PBE0 predicts that Ag2MgSiS4 (Pmn21) (on the lattice of Ag2CdSiS4) has a computed band gap of 3.46 eV.